According to ωB97M-V/SMD//B3LYP-D4 with no outer waters, the aqueous [MoO(HPO$_{4}$)(H$_{2}$O)$_{4}$] complex (distorted octahedral, singlet, ligand bound by 1 phosphoryl O, protonated at phosphoryl O; ligand, in any protonation state: phosphate) has a Mo partial atomic charge (IAO) of 1.45 e, a q$_{IAO}$(HPO$_{4}$ ligand) of -1.46 e, a mean q$_{IAO}$ per H₂O ligand of 0.15 e, an IAO atomic charge of the oxido ligand of -0.58 e and an IAO partial charge of the most positively charged hydrogen atom of 0.444 e.